Formula	Space group	System	Method	Remark	Result
(101) surface of α-cristobalite SiO$_{2}$ with 4.9 Q³ silanols/nm²	-	band of the bend of OH bonded to Si (mixed with the Si-O stretch of OH bonded to Si; motion of the slab's own bonds; the lower in wavenumber of 2 such; one mode per cell) at the reacting site before the step O-SiMe3* + Al2Me6 → O-Al2Me5* + SiMe4 (earlier: SiMe3(NMe2) binds at O-H and loses NMe2 as HNMe2), 1.6 nm² cell	PBEsol	such values missed their lab check in r2SCAN+rVV10	harmonic wavenumber 875 cm^-1
β-Si3N4(0001) with 6.0 NH2 and 6.0 NH per nm²	-	gain peak (mostly the N-H stretch of hydrogen-bonded NH bonded to two Si; the lower in wavenumber of 2 such) in the infrared difference spectrum (after less before, reacting groups only, field normal to the surface, 20 cm-1 line width) of the step N-H* + SiHCl3 → N-SiHCl2* + HCl, 1.5 nm² cell	r2SCAN+rVV10	such values missed their lab check in r2SCAN+rVV10; the product may have lower forms	harmonic wavenumber 3219 cm^-1
pristine Mo(110)	-	band of the symmetric Si-C stretch of CH3 bonded to Mo and Si (one mode per cell) at the reacting site after the step SiHMe3 → SiMe3* + H*, 1.1 nm² cell	PBEsol	such values missed their lab check in r2SCAN+rVV10; the product may have lower forms	harmonic wavenumber 584 cm^-1
hexagonal La$_{2}$O$_{3}$(0001) hydroxylated to 10.0 OH groups per nm²	-	band of the symmetric La-O stretch of OH bonded to Hf and two La (one mode per cell) at the reacting site after the step O-H* + O-HfCl3* → (O)2HfCl2* + HCl (earlier: HfCl4 binds at O-H and loses Cl as HCl), 1.2 nm² cell	PBEsol	such values missed their lab check in r2SCAN+rVV10; one of several forms of this termination; the product may have lower forms; less sure, as it couples to atoms that were held	harmonic wavenumber 309 cm^-1
diamond-cubic Ge	Fd-3m	B on Ge's site next to P on Ge's site, at the measured lattice, charge 0, C3v symmetry, local vibrational mode: the 3rd highest of 4, 2-fold degenerate	HSE06	-	harmonic vibrational frequency (64-site supercell, single k-point) 339 cm^-1
wurtzite ZnO	P63mc	Ag on Zn's site next to Al on Zn's site, charge 0, C1 symmetry, local vibrational mode: the highest of 8, mainly a stretch of O-Al	HSE06 at r2SCAN's lattice	its lab check passed, but had no case like this	harmonic wavenumber 775 cm^-1
hexagonal gallium mononitride	-	nitrogen self-interstitial next to a phosphorus dopant on a nitrogen site (N$_\text{i}$–P$_\text{N}$), charge -1, C1 symmetry, further mode above the host's phonon bands: the 2nd highest of 2, largest on an N with 4 Ga as neighbours	r2SCAN	-	harmonic wavenumber 784 cm^-1
hydroxylated α-Al2O3(0001), with 15.3 bridging OH per nm²	-	band of the bend of OH bonded to two Al and Mo (one mode per cell) at the reacting site before the step O-H* + (O)2MoF4* → (O)3MoF3* + HF (earlier: MoF6 binds at O-H and loses F as HF, then the grafted group loses F as HF to another O-H), 1.4 nm² cell	rev-vdW-DF2	such values missed their lab check in r2SCAN+rVV10; less sure, as it couples to atoms that were held	harmonic wavenumber 664 cm^-1
ZB gallium monoarsenide	-	magnesium dopant on a gallium site next to a boron dopant on a gallium site (Mg$_\text{Ga}$–B$_\text{Ga}$), charge -1, Cs symmetry, local vibrational mode: the 2nd highest of 6	RPBE at r2SCAN's lattice	-	harmonic vibrational frequency (64-site supercell, single k-point) 518 cm^-1
zinc-blende gallium(III) antimonide	-	hydrogen interstitial next to an antimony monovacancy (H$_\text{i}$–V$_\text{Sb}$), charge 0, Cs symmetry, local vibrational mode: the highest of 3, mainly a stretch of Ga-H	r2SCAN	-	harmonic wavenumber 1823 cm^-1; harmonic vibrational frequency (64-site supercell, single k-point) 1820 cm^-1; harmonic LVM frequency ω after D-for-H substitution at the defect 1298 cm^-1
ferroelectric orthorhombic hafnium(IV) oxide	-	hydrogen interstitial next to a strontium dopant on a hafnium site (H$_\text{i}$–Sr$_\text{Hf}$), charge -3, C1 symmetry, local vibrational mode: the 3rd highest of 3	PBEsol at r2SCAN's lattice	-	harmonic wavenumber 1083 cm^-1
hydroxylated monoclinic ZrO2(001), with 7.5 bridging OH per nm²	-	band of the bend of OH bonded to Hf and two Zr (the lower in wavenumber of 2 such; one mode per cell) at the reacting site after the step O-H* + HfCl4 → O-HfCl3* + HCl, 1.1 nm² cell	r2SCAN+rVV10	such values missed their lab check in r2SCAN+rVV10; the product may have lower forms; less sure, as it couples to atoms that were held	harmonic wavenumber 582 cm^-1
4H-carborundum	P6$_{3}$mc, No. 186	oxygen interstitial next to a beryllium dopant on a silicon site (O$_\text{i}$–Be$_\text{Si}$), 4H polytype, charge 0, Cs symmetry, local vibrational mode: the 2nd highest of 2	HSE06 at r2SCAN's lattice	may lie within the host's longitudinal optical band	harmonic vibrational frequency (96-site supercell, single k-point) 1014 cm^-1
otherwise H-covered Si(111)	-	band of the Si-Cl stretch of Cl bonded to Si (one mode per cell) at the reacting site after the step SiHCl3(g) → SiHCl2* + Cl* (at two neighbouring top atoms (bare Si and bare Si)), 1.2 nm² cell	PBEsol	the product may have lower forms	harmonic wavenumber 509 cm^-1
bare Ru(0001)	-	band of the antisymmetric stretch of H bonded to Ru and Si (mixed with the symmetric stretch of H bonded to Ru and Si; 2 modes per cell) at the reacting site after the step SiH3(NiPr2) → SiH3* + NiPr2*, 1.0 nm² cell	r2SCAN+rVV10	such values missed their lab check in r2SCAN+rVV10; the product may have lower forms	intensity-weighted mean harmonic frequency 923 cm^-1; harmonic wavenumber after deuteration (H → D) 662 cm^-1
Ir(111) with fcc-site O at one-quarter-monolayer coverage in a (2×2) arrangement	-	band of the skeletal bend at CH bonded to two C and Ir (the 2nd highest in wavenumber of 4 such; one mode per cell) at the reacting site after the step RuCp2 → Ru(C5H5)* + C5H5*, 1.0 nm² cell	r2SCAN+rVV10	such values missed their lab check in r2SCAN+rVV10; the product may have lower forms	harmonic wavenumber 645 cm^-1; harmonic wavenumber after deuteration (H → D) 555 cm^-1
a-InGaZnO$_{4}$ with 6.9 surface OH sites per nm²	-	band of the umbrella of CH3 bonded to Al (one mode per cell) at the reacting site before the step O-AlMe(OiPr)* + H2O → O-Al(OH)(OiPr)* + CH4 (earlier: AlMe2(OiPr) monomer binds at O-H and loses Me as CH4), 1.2 nm² cell	r2SCAN+rVV10	such values missed their lab check in r2SCAN+rVV10; one small patch, and a learned potential made the glass	harmonic wavenumber 1213 cm^-1; harmonic wavenumber after deuteration (H → D) 959 cm^-1
pristine Co(0001)	-	band of the symmetric Mo-F stretch of F bonded to Co and Mo (one mode per cell) at the reacting site after the step MoF6 → MoF5* + F*, 0.8 nm² cell	r2SCAN+rVV10	such values missed their lab check in r2SCAN+rVV10; the product may have lower forms	harmonic wavenumber 533 cm^-1
hafnon (hafnium(IV) silicate)	-	lanthanum dopant on a hafnium site next to a boron dopant on a silicon site (La$_\text{Hf}$–B$_\text{Si}$), charge 0, Cs symmetry, local vibrational mode: the 3rd highest of 3, in a phonon gap	PBEsol at r2SCAN's lattice	its lab check passed, but had no case like this	harmonic wavenumber 727 cm^-1